First-principles data

At the DFT-PBEsol level, TaO [R-3m] (at 16 GPa) shows a density of electronic states g(E) within roughly 0.2 eV on either side of the Fermi level of 0.399 states/eV per atom and a mean magnitude of the group velocity on the Fermi surface of 8.285 10⁵ m/s.

At the DFT-PBEsol level, cubic ScLiZnAl [F-43m] shows a density of electronic states g(E) within roughly 0.2 eV on either side of the Fermi level of 0.382 states/eV per atom, a mean magnitude of the group velocity on the Fermi surface of 5.716 10⁵ m/s, a G_H of 49.86 GPa, a Young's modulus (Voigt–Reuss–Hill average) of 122.0 GPa, a C11 of 116.0 GPa and a C12 of 52.29 GPa.

According to DFT-r2SCAN, orthorhombic Lu₂Mn₃NiGe₄ [C222] has a density of electronic states g(E) within roughly 0.2 eV on either side of the Fermi level of 0.576 states/eV per atom, a spin polarisation near the Fermi level of -31.99 % and a maximum site-projected spin moment of 3.579 μB.

At the DFT-PBEsol level, monoclinic Y₄SbP₂Se [P2/m] shows a density of electronic states g(E) within roughly 0.2 eV on either side of the Fermi level of 0.246 states/eV per atom, a G_H of 53.40 GPa, a Young's modulus (Voigt–Reuss–Hill average) of 131.8 GPa, a Poisson's ratio (Hill) of 0.235, a speed of sound (longitudinal, polycrystalline) of 5.352 km s⁻¹ and a polycrystalline shear wave velocity of 3.151 km s⁻¹.

At the LAK level, tetragonal SrScAs [P4/nmm] shows a density of electronic states g(E) within roughly 0.2 eV on either side of the Fermi level of 0.639 states/eV per atom.

At the DFT-PBEsol level, tetragonal TiZn₂Ga [P4/mmm] shows a density of electronic states g(E) within roughly 0.2 eV on either side of the Fermi level of 0.365 states/eV per atom, a mean magnitude of the group velocity on the Fermi surface of 5.284 10⁵ m/s, a G_H of 76.74 GPa, a Young's modulus (Voigt–Reuss–Hill average) of 189.5 GPa, a C11 of 205.8 GPa and a C12 of 84.55 GPa.

According to DFT-HSE06, ZrMoNbN3 [P3m1] has a density of electronic states g(E) within roughly 0.2 eV on either side of the Fermi level of 0.433 states/eV per atom, a G_H of 113.8 GPa, a Young's modulus (Voigt–Reuss–Hill average) of 305.5 GPa, a C11 of 484.4 GPa, a C12 of 208.6 GPa and a C13 of 267.0 GPa.

According to DFT-PBEsol, tetragonal Ta₂RhRu [P4/mmm] has a density of electronic states g(E) within roughly 0.2 eV on either side of the Fermi level of 1.025 states/eV per atom, a G_H of 68.99 GPa, a Young's modulus (Voigt–Reuss–Hill average) of 190.3 GPa, a C11 of 353.8 GPa, a C12 of 205.1 GPa and a C13 of 212.9 GPa.

At the MS-B86bl level, cubic NiAu₇ [Fm-3m] shows a density of electronic states g(E) within roughly 0.2 eV on either side of the Fermi level of 0.405 states/eV per atom.

According to DFT (LDA), TiAl3-type VPd₃ has a density of electronic states g(E) within roughly 0.2 eV on either side of the Fermi level of 0.866 states/eV per atom, a mean magnitude of the group velocity on the Fermi surface of 2.861 10⁵ m/s and a maximum site-projected spin moment of 0.000 μB.

According to r²SCAN+rVV10, cubic PdZn₃N [Pm-3m] has a density of electronic states g(E) within roughly 0.2 eV on either side of the Fermi level of 0.351 states/eV per atom.

At the DFT (LDA) level, orthorhombic TaCo₅ [Cmmm] (using the TaRh₅ cell parameters) shows a density of electronic states g(E) within roughly 0.2 eV on either side of the Fermi level of 1.393 states/eV per atom, a spin polarisation near the Fermi level of -60.72 % and a maximum site-projected spin moment of 1.436 μB.